Calculated properties

* NaLaGa4S8 [Fddd], Mg on Ga's site, site 32h at 0.09 0.3 0.25: r2SCAN with HSE06 band edges emission bandwidth at 300 K for electron capture by a center of charge 0 0.45 eV
* Ca4Al2Si2O11 [C2, no. 5], Ti substitutional on Al: r2SCAN with HSE06 band edges spectral width of the emission at T = 300 K (h⁺ capture, initial q = 0) 0.80 eV